Simulation summary

PBEsol gives P diffusion along the coincidence interface of Cu(111) with Si-terminated 3C-SiC(111) (matched at 13:9 surface cells, rotated by 13.9°, SiC strained by -1.4% and -1.4%) (remark: the same calculation in r2SCAN missed its lab check; an idealized interface; may depend on the cell's width) a migration barrier of the P interstitial or interstitialcy (along [-101]) of 0.80 eV and a migration barrier of the P interstitial or interstitialcy (along [1-21]) of 0.80 eV.
r2SCAN predicts that an O atom (bonded to 4 In; 3.89 Å from the defect) at an O vacancy holding one H (charge +1; as H on metal; the missing O was bonded to 4 In; nearest metals In at 2.1 Å, In at 2.2 Å, In at 2.4 Å, In at 2.8 Å and Zn at 3.7 Å) in amorphous oxide of In and Zn in the atomic ratio 2:1 (remark: such values missed their lab check; a learned potential made the glass; the structure isn't a minimum in HSE06) has a quadrupole coupling C_Q of ¹⁷O of 3.04 MHz and a field-gradient asymmetry η of 0.37.
HSE06-D3(BJ)//r2SCAN+rVV10 gives the reaction O-H* + Zr(NEtMe)4 → O-Zr(NEtMe)3* + HNEtMe (first ligand exchange) on amorphous InGaZnO4 with 6.9 × 10¹⁴ OH groups/cm² (periodic cell with a 1.16 nm² cross section) (remark: one patch of a glass that a learned potential made; the path is probably at a poor site) a calculated gap of the thin slab with its surface states (after the step, with any gaseous product gone) of 1.37 eV, a highest occupied level of the slab (after the step, with any gaseous product gone, relative to vacuum) of -5.08 eV and a lowest unoccupied level of the slab (after the step, with any gaseous product gone, relative to vacuum) of -3.71 eV.
DD-RSH-CAM predicts that a substitutional cerium impurity at the aluminum site (CeAl) in magnesium aluminium oxide spinel (remark: less sure for a partly filled d or f shell; the host's gap may be too wide; not checked against measurements) has a transition level above valence band (+1/0) of 5.20 eV, a transition level below conduction band (+1/0) of 4.04 eV, a transition level above valence band (0/-1) of 8.52 eV and a transition level below conduction band (0/-1) of 0.72 eV.
RPBE//rev-vdW-DF2 predicts that the reaction Pt(CH3)2(CO)2* → Pt(CH3)2(CO)* + CO* on Si-terminated PtSi(011) (axes b < a < c) precovered with 5.7 I per nm² (simulation cell of 1.58 nm² in the surface plane) (remark: the barrier may be too high, as the path starts above the reactants' lowest state; no saddle was found on the path) has an energy of the proposed path's top relative to the gas-phase reactant of 1.44 eV.
r2SCAN molecular dynamics gives the recoil ejection of F from the surface of initially bare Cu(111), then modified (added F: 6.1 per nm²) (kick along the outward normal to the F atom, which has 3 F-Cu bonds to the surface and is outermost, 0.66 nm² cell at 0 K, one trajectory after a recoil of 4.32 eV) a gain in potential energy (at 8.32 fs) of 0.78 eV, a gain in potential energy (at 18.15 fs) of 1.95 eV, a gain in potential energy (at 28.29 fs) of 2.72 eV, a gain in potential energy (at 43.67 fs) of 3.21 eV and a gain in potential energy (at 62.07 fs) of 3.45 eV.
r2SCAN+rVV10 gives the band of the bend of OH bonded to Si (mixed with the bend of CH bonded to two C and Hf; Si-O stretch of OH bonded to Si; the lower in wavenumber of 2 such; one mode per cell) at the reacting site before the step O-Hf(C5H5)2Cl* + H2O → O-Hf(C5H5)2(OH)* + HCl (earlier: HfCp2Cl2 binds at O-H and loses Cl as HCl) on α-cristobalite SiO2(101) with a single-silanol density of 4.9 nm⁻² (lateral cell size 1.6 nm²) (remark: not checked against measurements) an infrared intensity (per cell, field normal to the surface) of 19 km/mol.
ωB97M-V/SMD//B3LYP-D4 gives H2PO4⁻-mediated Al–O bond scission in the Al2O3 model cluster Al(OH)2(H2O)-OAl(OH)2(H2O) in water (alternative path (not the lowest found) with the incoming ligand adding to the metal first, 3 extra explicit waters, 1 M etchant) (remark: this method missed its lab check; the metal has fewer neighbors than in many solids, so may react far more easily than its film; the metal may hold too few waters; ωB97M-V's barriers on metals are below measured ones; forms with a further bridge, which can be much lower, were left out) a Gibbs energy barrier at 25 °C (largest rise from the reactants or any minimum reached first) of 33.6 kJ/mol.
PBEsol on HSE06 geometries predicts that a pair made of a phosphorus vacancy and a substitutional carbon impurity at the phosphorus site (VP–CP) in cubic indium monophosphide (space group No. 216) (q = +1, S = 1/2, approximate Cs symmetry) (remark: this charge is never the stable one) has a net spin on all the C atoms of 0.01 electrons, a net spin on all the In atoms of 0.69 electrons and a net spin on all the P atoms of 0.31 electrons.
r2SCAN+rVV10 on rev-vdW-DF2 geometries gives an ordered monolayer of the phosphonic acid C12H27O3P (R-PO(OH)2 → RPO3* + H2, R = dodecyl) on clean platinum (111) surface (Γ = 5 molecules nm⁻², 1/cell) (remark: this kind of calculation missed its lab check; such changes were mostly too negative) a change in work function on coating of -1.64 eV.
CCSD(T)//ωB97X-D3(BJ) predicts that the removal of one chlorine atom from an isolated TiCl4(CO) molecule to leave TiCl3(CO) (remark: not checked against measurements; some of this molecule's thresholds have a large triples correction) has a bond dissociation energy at 0 K of 3.44 eV.
r2SCAN+rVV10 gives rock salt Al0.67Sc0.33N with As on 2.08% of the anion sites (no applied stress, one SQS realization with cell contents Al32Sc16N47As) an effective coordination number of As of 5.7 and a mean bond length of As of 2.360 Å.
r2SCAN predicts that Mo substituting for W at the (114)[1-10] symmetric tilt grain boundary in C11b WSi2 (one solute atom per 0.82 nm²) (remark: not checked against measurements) has a Rice-Wang change in the work of separation per solute atom (negative if embrittling) (solute at its most stable site on either fracture surface) of -0.01 eV, a change in the work of separation per area (solute at its most stable site on either fracture surface) of 0.00 J/m² and a free-surface segregation energy from a substitutional site in bulk WSi2 (negative if bound) (solute at its most stable site on either fracture surface) of -0.06 eV.
PW6B95-D3(BJ)//ωB97X-D3(BJ) predicts that the ligand redistribution WH3Br2(g) + SiH4(g) → WH4Br(g) + SiH3Br(g) (remark: not checked against measurements; strong spin-orbit coupling is left out) has a reaction enthalpy at 298 K of 79.3 kJ/mol.
HSE06 gives a substitutional palladium impurity at the aluminum site (PdAl) in wurtzite aluminium nitride (space group No. 186) (charge -1, spin 1, about Cs symmetry, nucleus: Al with 4 N at 1.89 to 1.91 Å, 4.94 Å from the atom with the most spin) (remark: the isotropic part lacks core polarization) an isotropic ²⁷Al hyperfine coupling a of 5.17 MHz and an axial ²⁷Al hyperfine coupling b (A∥ = a + 2b) of 0.67 MHz.
r2SCAN gives vacancy-mediated migration of copper in PtAl2 (platinum dialuminide) (space group No. 225) (replacing aluminum, with an aluminum-site vacancy as its partner) (remark: not checked against measurements; activation energies built on it missed their lab check) a migration barrier (in all three dimensions) of 0.94 eV and a top of the highest hop in which the guest moves (above the lowest guest-vacancy pair) of 0.68 eV.
r2SCAN ΔSCF on r2SCAN+rVV10 geometries predicts that a C atom (in C2H5Zn; bonded to 3 H and C) of the adsorbed product of the step S-H* + ZnEt2 → S-ZnEt* + C2H6 on zinc-blende ZnS(110) with one H2S per top-layer Zn, one third dissociated to SH + H (at a coverage of 0.82/nm²) (remark: its lab check passed, but had no case like this; the surface is metastable, as it has a lower form; the product may have lower forms) has a core-level C 1s binding energy (from the vacuum level of the adsorbate-free surface, calibrated to one measured line) of 288.78 eV.
HSE06//r2SCAN+rVV10 gives the removal of one surface atom as SiH(g) on 4H-SiC(000-1), with one H on each top C atom, after adsorbing 4.1 H per nm² (0.98 nm² cell) (remark: not checked against measurements; a rebuilt layer, which a real surface needn't reach; an upper bound; on the hexagonally stacked one of this polytype's two terraces) a removal energy (at the easiest site found, with any ligands taken from the surface) of 9.16 eV.
rev-vdW-DF2 gives Ni(tmeda)Cl2 adsorbed on Ni/Si-terminated NiSi(111) precovered with 3.9 I per nm² (1.54 nm² cell, tmeda: tetramethylethylenediamine) (remark: this method missed its lab check on clean surfaces; it may split as it lands; it binds differently on the clean surface) a change in adsorption energy from the clean surface (positive if weaker) of 0.64 eV.
LAK on r2SCAN geometries gives wurtzite CdS (P63mc) with Br on 6.25% of the S sites (1.2×10²¹ cm⁻³) (periodic array of neutral dopants, at the undoped r2SCAN+rVV10 lattice, no spin-orbit coupling) (remark: the same calculation in HSE06 missed its lab check) a calculated change in the band gap on doping (between the host-like band edges) of -0.059 eV.
G0W0@ωB97X-D3(BJ)//ωB97X-D3(BJ) gives gaseous La(OH)(OiPr)2 (name: hydroxodiisopropoxolanthanum) (remark: not checked against measurements) a binding energy of occupied level 19 (counted from the highest, with levels of like energy grouped) of 29.5 eV.
r2SCAN ΔSCF predicts that a nitrogen-on-boron antisite defect (NB) in h-boron nitride (at the measured lattice, charge +2, atom: B with 3 N at 1.41 to 1.52 Å, 2.5 Å from the defect) (remark: such values missed their lab check, which had only other elements; less sure, as charge may have moved towards the hole) has a core-level B 1s binding-energy shift (relative to the perfect crystal) of 2.65 eV and a final-state (screening) part of the B 1s shift (relative to the perfect crystal) of -0.12 eV.
HSE06 predicts that a pair made of an oxygen vacancy and a substitutional titanium impurity at the hafnium site (VO–TiHf) in hafnon (hafnium(IV) silicate) (charge -2, spin 1, about Cs symmetry, nucleus: Ti with 6 O at 2.21 to 2.55 Å, part of the defect and with the most spin) (remark: transition-metal guests' couplings missed their lab check; much of the isotropic part may be the PAW potential's error; the orbital term is left out, and may be large) has an isotropic ⁴⁷Ti hyperfine coupling a of 36.8 MHz.
PBEsol on r2SCAN geometries predicts that Sn on Al's site in NbAl3 (space group I4/mmm) (the lowest of the inequivalent sites) (remark: not checked against measurements) has a solution energy (against bulk Sn and bulk Al) of 0.74 eV.
r2SCAN gives an O atom (bonded to 2 In and 1 Ga; 3.78 Å from the defect) at an O vacancy with one H 2.9 Å away (charge -1; as H on metal; the missing O was bonded to 3 In and 1 Zn; the metals nearest to the vacant site are In at 1.9 Å, In at 2.1 Å, Zn at 2.2 Å, In at 2.2 Å and In at 3.6 Å) in amorphous In-Ga-Zn-O (In:Ga:Zn = 4:1:1) (remark: such values missed their lab check; a learned potential made the glass; it may ionize in a larger cell; metals trap two of the electrons, and in HSE06 such forms are almost never as stable as charge +1) a quadrupole coupling C_Q of ¹⁷O of 3.25 MHz and a field-gradient asymmetry η of 0.63.
r2SCAN+rVV10 gives a single Mn adatom on Al(110) (remark: this method missed its lab check on metal adatoms; one such structure, met by chance) an adsorption energy from the free atom, once it has entered or rearranged the surface of -3.622 eV.
r2SCAN+rVV10 gives a perovskite cell of 8 SrZrO3 units with co-substitution of 1 Zr by Mg and 2 Sr by La (relaxed to zero stress, lowest-energy configuration sampled, SG P1) (remark: not checked against measurements) a share of O in the valence band edge of 0.94, a share of Zr in the conduction band edge of 0.79, a share of La in the conduction band edge of 0.09, a share of O in the conduction band edge of 0.07 and a share of Sr in the conduction band edge of 0.05.
r2SCAN gives Zn2SnO4 (P4122):H_O 3.12%, 1.5×10²¹ cm⁻³ (q = 0 dopants repeated periodically, site bonded to 3 Zn and 1 Sn, r2SCAN lattice constants of the undoped host, site point group 1, spin-orbit omitted) (remark: not checked against measurements) a Fermi level above the conduction band edge (undoped host with as many electrons in jellium) of 1.388 eV.
G0W0@r2SCAN + r2SCAN relaxation energies gives interstitial Pd in InAl3As4 (space group P-43m) (an ordered alloy) (remark: a lower state may be missing; less sure for a partly filled d or f shell; not converged with the cell's size; not checked against measurements) a transition level above valence band (+1/0) of 0.16 eV.
r2SCAN gives chlorine trapped by the boron vacancy in TaB2 (tantalum diboride) (space group No. 191) (Cl at a site neighboring 1 B) (remark: not checked against measurements; the real crystal is probably full of vacancies, unlike this ideal one; the small cell strains the interstitial, raising its energy) a binding energy of interstitial Cl to the vacancy (positive if they attract, without zero-point energy) of 2.44 eV and a binding energy of interstitial Cl to the vacancy (positive if they attract, with zero-point energy) of 2.47 eV.
RPBE//rev-vdW-DF2 predicts that the reaction SiCl(CH3)3* → SiCl(CH3)2* + CH3* on Ni(111) (remark: a lower path, on which other bonds change too, may exist; the reactant is unbound in this method, so this means little) has an activation barrier from the adsorbed reactant of 1.89 eV.
HSE06 on r2SCAN geometries predicts that an O atom (bonded to 3 In and 1 Ga; 3.44 Å from the defect) at interstitial H (charge -1; as a hydroxyl; nearest metals Ga at 2.7 Å, Ga at 2.7 Å, In at 2.8 Å, In at 2.8 Å and Ga at 3.2 Å) in amorphous oxide of In and Ga in the atomic ratio 3:1 (remark: such values missed their lab check; a learned potential made the glass; metals trap two of the electrons, and in HSE06 such forms are almost never as stable as charge +1; includes a lasting rearrangement of the glass) has a quadrupole coupling C_Q of ¹⁷O of 2.66 MHz.